Calculations on Au<sub>2</sub>ScZr (P4mm) with r2SCAN-L (remark: doubtful: the cell and its end members may not have kept one structure) yield a formation energy referenced to the P4/nmm phases of ZrAu and ScAu of 37.78 meV/atom.